the reaction CH3OH* → CH3* + OH* on Ru(0001) precovered with 11.8 F per nm², 1.02 nm² cell by r2SCAN+rVV10//rev-vdW-DF2 (remark: not checked against measurements) => reaction energy with each species adsorbed separately 0.97 eV
P-doped silica glass (PSG, atomic P/Si = 1/8, Si₃₂P₄O₇₄ supercell), reaction P-O + H2S → P-SH + H-O of one molecule with one P-O bond, site-averaged over 3 representative bonds by PBE0-D3(BJ) on r2SCAN+rVV10 geometries (remark: the same calculation in r2SCAN+rVV10 missed its lab check on reaction energies; the glass is a bond-switching model) => ΔE_r with respect to the isolated gas molecule and the empty glass host (exothermic if < 0) 0.87 eV
CoH(PF₃)₄* → CoH(PF₃)₃* + PF₃* on Co(0001) by optB88-vdW//rev-vdW-DF2 (remark: this method puts whole depositions too far uphill) => reaction energy with each species adsorbed separately -2.09 eV
surface reaction cyclo[CH(SiI)CHCHCHCH]* → (Cp)* + SiI* over the (110) surface of tetragonal MoSi₂, Mo/Si-terminated by rev-vdW-DF2 (remark: not checked against measurements) => reaction energy with each species adsorbed separately 0.30 eV